{"formula": "YAl3N4", "sg": "Cm", "case": "Li on Y's site, an ordered alloy", "xc": "DFT-r2SCAN", "μ_Li in the PAW sphere at defect charge state q = -1 [μ_B]": 0.00}